Simulation summary

[GGA-PBEsol] Ba₂Mg₂AsPO [Cmcm]: energy of mixing ΔE_mix (reference states: Ba₂Mg₂As₂O and Ba₂Mg₂P₂O, both in space group I4/mmm) = 3.268 meV per atom